{"compound": "Bi₂InPSe₃", "space_group": "P3m1", "method": "PBE with spin-orbit coupling", "band gap with spin-orbit coupling in PBE [eV]": 0.16}